Calculated properties

| Compound | Symmetry | Case | Theory | Remark | Result |
|---|---|---|---|---|---|
| GeSeS | No. 14 | aluminum replacing germanium (Al_Ge), at the defect's most favorable μ limit | r2SCAN+rVV10 with HSE06 band edges | further charges may be stable | formation energy with Fermi level at valence band top (charge 0) 1.15 eV; formation energy with Fermi level at valence band top (charge -1) 1.91 eV |
| BaZnC2O6(01-12) slab | No. 148 | O-terminated, with C, O, O and BaZn beneath | DFT-r2SCAN | - | filled surface states above valence top 0.70 eV; tensile surface stress averaged over directions 0.3 N/m |